crystal & case & theory & remark & result \\
\hline
an O dangling bond (backed by one Si) near the interface of SiO2 on Si(111) (model 2) & 0.7 Å into the amorphous SiO2 from interface 2, Fermi level at the VBM of Si, against H2 molecules & HISS & one site in one model; not checked against measurements & formation energy from the H-passivated site (charge 0) 2.64 eV; formation energy from the H-passivated site (charge -1) 2.97 eV \\
bare NiAl(110) & Ta atom (bonded to 5 Cl, and to Ni of the surface) of intact adsorbed TaCl5, coverage 1.08 per nm² & r2SCAN ΔSCF on r2SCAN+rVV10 geometries & its lab check passed, but had no case like this; its calibration, in a metal, may not carry over; less sure for a transition metal in a compound & core-level Ta 4f7/2 binding energy (from the Fermi level, calibrated to one measured line) 24.63 eV \\